formula  system  method  remark  result
amorphous Al2O3 with a surface OH density of 7.2 nm⁻²  Cl atom (in Cl3Hf; bonded to Hf, and to Al of the surface) of the adsorbed product of the step O-H* + HfCl4 → O-HfCl3* + HCl, coverage = 0.90/nm2  r²SCAN ΔSCF on r²SCAN+rVV10 geometries  its lab check passed, but had no case like this; one small patch, and a learned potential made the glass; the surface is metastable, as it has a lower form; the product may have lower forms  Cl 2p3/2 core ionization energy (relative to the vacuum level of the surface with no adsorbate, calibrated using one experimental peak) 203.61 eV
adsorbate-free Co(0001)  Cl atom (in C3H7ClSi; bonded to Si, and to Co of the surface) of reacted Si(nPr)Cl3 (split into C3H7ClSi (on Co) and 2 × Cl (on Co)), coverage = 1.19/nm2  PBEsol ΔSCF on r²SCAN+rVV10 geometries  its lab check passed, but had no case like this; other products may be lower  BE(Cl 2p3/2) relative to the Fermi edge with single-line experimental calibration 198.79 eV
adsorbate-free CoSi2(111) cut to expose an intact Si-Co-Si sandwich layer  Cl atom (bonded to Zr; one of 2 alike) of intact adsorbed ZrCl4, coverage = 0.91/nm2  r²SCAN ΔSCF on r²SCAN+rVV10 geometries  its lab check passed, but had no case like this; at best metastable, as a reacted form is lower  BE(Cl 2p3/2) relative to the Fermi edge with single-line experimental calibration 198.07 eV
bare, unpassivated (110) RuAl  Cl atom (in Cl3OW; bonded to W, and to Al and 2 Ru of the surface) of reacted WOCl4 (split into Cl3OW (on Al and Ru) and Cl (on Al and Ru)), coverage = 1.00/nm2  RPBE ΔSCF on r²SCAN+rVV10 geometries  its lab check passed, but had no case like this; other products may be lower  BE(Cl 2p3/2) relative to the Fermi edge with single-line experimental calibration 198.98 eV
amorphous InGaZnO4 with a surface OH density of 6.9 nm⁻²  Cl atom (in Cl3Ti; bonded to Ti; one of 2 alike) of the adsorbed product of the step O-H* + TiCl4 → O-TiCl3* + HCl, coverage = 0.86/nm2  r²SCAN ΔSCF on r²SCAN+rVV10 geometries  its lab check passed, but had no case like this; one small patch, and a learned potential made the glass; the surface is metastable, as it has a lower form; the product may have lower forms  Cl 2p3/2 core ionization energy (relative to the vacuum level of the surface with no adsorbate, calibrated using one experimental peak) 203.44 eV
Ru(0001) surface with a 1/4 ML p(2×2) oxygen adlayer in hcp hollow sites  Cl atom (in ClMoO2; bonded to Mo, and to Ru of the surface) of the adsorbed product of the step MoO2Cl2 → MoO2Cl* + Cl*, coverage = 0.99/nm2  r²SCAN ΔSCF on r²SCAN+rVV10 geometries  its lab check passed, but had no case like this; the product may have lower forms  BE(Cl 2p3/2) relative to the Fermi edge with single-line experimental calibration 198.81 eV
SiO2/Si3N4  added Cl atom (bonded to 1 Si at 2.02 Å; 1.0 Å into the amorphous SiO2 from the interface) at a Si dangling bond (backed by two N and one O) with added Cl (charge 0; 0.1 Å into the amorphous SiO2 from the interface) in a stack  PBEsol ΔSCF on HSE06 geometries  atoms' shifts narrowly missed their lab check; one small model of the interface  Cl 2p3/2 binding energy relative to the valence band maximum of amorphous Si3N4, calibrated to one measured peak 198.64 eV
bare Ir(111)  Cl atom (in Cl3Si; bonded to Si, and to Ir of the surface) of reacted Si2Cl6 (split into Cl2Si (on Ir), Cl3Si (on Ir) and Cl (on Ir)), coverage 0.98 per nm²  r²SCAN ΔSCF on r²SCAN+rVV10 geometries  its lab check passed, but had no case like this; other products may be lower  BE(Cl 2p3/2) relative to the Fermi edge with single-line experimental calibration 198.82 eV